* C₁₀H₆Cl₆N₂Zn (space group #117): r2SCAN+rVV10 average Bader charge of Zn 1.25 e, average Bader charge of C 0.27 e, average Bader charge of N -1.32 e, average Bader charge of H 0.14 e, average Bader charge of Cl -0.37 e
* Y₆C₂Te₃Se (space group #12): r2SCAN meta-GGA G-modulus 52.8 GPa, Young modulus 130 GPa, Poisson's ratio ν 0.23, mass density 5.91 g cm⁻³, incompressibility K 80.9 GPa, elastic anisotropy (universal index) 0.19
* BaAg₂BSe₄ (space group #121): r2SCAN meta-GGA 400–700 nm absorption cross section per volume of a sphere in water in the small-particle limit 3.4 μm²/μm³, 700–1350 nm absorption cross section per volume of a sphere in water in the small-particle limit 14 μm²/μm³
* Ba₃WO₅Cl₂ (space group #63): r2SCAN meta-GGA G-modulus 16.7 GPa, Young modulus 44.8 GPa, Poisson's ratio ν 0.34, mass density 5.35 g cm⁻³, incompressibility K 46.2 GPa, elastic anisotropy (universal index) 2.2
* AgInF5 (space group Immm): r2SCAN meta-GGA mass density 4.71 g cm⁻³
* Mg8NiIn2 (space group Immm): r2SCAN meta-GGA Fermi-level DOS projected onto Ni 3d orbitals (per eV per Ni atom) 0.29, Fermi-level DOS projected onto In 5s orbitals (per eV per In atom) 0.066, Fermi-level DOS projected onto In 5p orbitals (per eV per In atom) 0.67
* Ba₁₂MgAu₆ (space group #204): r2SCAN meta-GGA interstitial electron count per f.u. 0.72
* TbDy(PO₄)₂ (space group #119): r2SCAN meta-GGA (remark: 4f levels left out) theoretical minimum direct energy gap 6.85 eV
* Mn₃Pd₃Pt₂ (space group #65): r2SCAN meta-GGA (remark: metallic, and in good metals electrons carry most of the heat) ratio of bulk to shear moduli (K/G) 2.37, longitudinal wave speed c_L 4.62 km/s, speed of sound (transverse waves) 2.40 km/s, average acoustic velocity 2.69 km/s, Debye temperature T_D 326 K, theoretical minimum κ_L 0.87 W m⁻¹ K⁻¹
* LiLaGe (space group #189): r2SCAN meta-GGA percentage of solar radiation absorbed by an opaque slab 52 %, visible light transmittance of a 10 nm film 19 %, hyperbolic bandwidth 0.00 eV, average imaginary part of the interband relative permittivity (800–2500 nm) 11
* SrIr₂Zn₃ (space group #63): r2SCAN meta-GGA absorptive part of the interband relative permittivity at 0.5 eV 75, absorptive part of the interband relative permittivity at 0.75 eV 51, absorptive part of the interband relative permittivity at 1 eV 30, absorptive part of the interband relative permittivity at 1.25 eV 17, absorptive part of the interband relative permittivity at 1.5 eV 14, absorptive part of the interband relative permittivity at 2 eV 13
* molybdenum oxytrifluoride (space group #8): HSE06 hybrid DFT theoretical VBM–CBM gap 1.6 eV
* C₁₀H₁₁N₃O₃ (space group #2): r2SCAN+rVV10 mean atomic volume 9 Å^3/atom
* C₉H₁₁BrN₂O₄ (space group #4): r2SCAN+rVV10 m_h* (∥ a) 8.7 m_0, hole effective mass along the b axis 33 m_0, effective hole mass along the ab-plane normal 42 m_0
* perovskite lutetium manganite: r2SCAN+U shifted to the HSE06 gap long-wavelength refractive index 2.25, high-frequency dielectric constant 5.08, refractive index at 589 nm 2.40, Δn(λ → ∞) 0.145, birefringence Δn at 589 nm 0.235, photon energy at which the direct absorption coefficient reaches 1 μm⁻¹ 2.71 eV
* ordered Zr₂In₀.₅Al₀.₅ (space group #12): r2SCAN meta-GGA average Bader charge of Zr 0.52 e, average Bader charge of In -1.10 e, average Bader charge of Al -0.97 e